DFT results

At the r²SCAN on HSE06 geometries level, the Pt_Ti defect in antiferrodistortive SrTiO3 (charge -1, spin 1/2, about C1 symmetry, nucleus: Pt with 6 O at 2.00 to 2.17 Å, part of the defect and with the most spin) (remark: transition-metal guests' couplings missed their lab check; some of the distortion may be the host's own; the orbital term is left out, and may be large; in a test radical the isotropic part was over 25% off the all-electron value) shows an anisotropic ¹⁹⁵Pt hyperfine coupling constant b (A∥ = a + 2b) of 214 MHz. At the DFT-HSE06 level, the Pt_C defect in cubic diamond (C) (charge +1, spin 1/2, about C3v symmetry, nucleus: Pt with 7 C at 1.86 to 2.52 Å, part of the defect, 1.86 Å from the atom with the most spin) (remark: transition-metal guests' couplings missed their lab check; the orbital term is left out, and may be large) shows an anisotropic ¹⁹⁵Pt hyperfine coupling constant b (A∥ = a + 2b) of 597 MHz. According to DD-PBE0 on HSE06 geometries, Pt on Si's site in 3C-SiC in F-43m (3C polytype, charge 0, spin 1, about Cs symmetry, nucleus: Pt with 4 C at 2.04 to 2.05 Å, part of the defect and with the most spin) (remark: transition-metal guests' couplings missed their lab check; the ground state is unsure; the orbital term is left out, and may be large) has an anisotropic ¹⁹⁵Pt hyperfine coupling constant b (A∥ = a + 2b) of -80.6 MHz.